Formula  Symmetry  Case  Theory  Remark  Formation enthalpy [eV/atom]
Cs2SrPb2Se4  C2/m  -  DFT (PBEsol)  -  -1.1
Pb6SeS3Te2  C2  -  hybrid DFT (HSE06)  -  -0.5
AuSi$_2$Y$_2$  P4/mbm, No. 127  -  DFT (PBEsol)  -  -0.9
Ge$_3$S$_2$Se  P2$_1$/m, No. 11  -  rVV10  -  -0.3
Ag$_2$GaZn$_8$  C2/m, No. 12  -  DFT (PBEsol)  -  0.0
Au$_2$CuMg$_3$Y$_3$  P$\bar{6}$2m, No. 189  -  r2SCAN+SOC  doubtful: it includes the strain energy of another functional's geometry  -0.6
Bi$_2$O$_6$SrTi  R3, No. 146  -  rMS-RPBEl  doubtful: it includes the strain energy of another functional's geometry  -1.9
ordered In$_{0.5}$Ga$_{0.5}$Se$_{0.5}$Te$_{0.5}$  P6$_3$mc, No. 186  -  DFT-LDA  doubtful: it includes the strain energy of another functional's geometry  -0.4
NpSb  Fm$\bar{3}$m, No. 225  -  DFT (PBEsol)  -  0.1
CdK$_4$P$_2$  R$\bar{3}$m, No. 166  -  DFT (PBEsol)  -  -0.3
TaWS3Te  Cm  -  DFT-LDA  doubtful: it includes the strain energy of another functional's geometry  -0.9
SeTaTe  P3m1, No. 156  freestanding sheet, number of layers: 1  r2SCAN+SOC  doubtful: it includes the strain energy of another functional's geometry  -0.6
ordered HgAl$_{1.5}$Ga$_{0.5}$Se$_2$  Cm, No. 8  -  DFT-LDA  -  -0.5
Al$_3$Rh  P6$_3$/mmc, No. 194  -  r2SCAN+D3(BJ)  -  -0.7
InGa3Al4As8  C2  -  DFT (PBEsol)  -  -0.3
CHf$_2$NZr$_2$  Cmmm, No. 65  -  r2SCAN+SOC  doubtful: it includes the strain energy of another functional's geometry  -1.1